Compound, Symmetry, Functional, Result
CsNaMgCdBi2, Pmm2, r2SCAN, volume 36.5 Å3/atom
orthorhombic ZrHfBa2F12, "C222, No. 21", r2SCAN, calculated electronic band gap 7.20 eV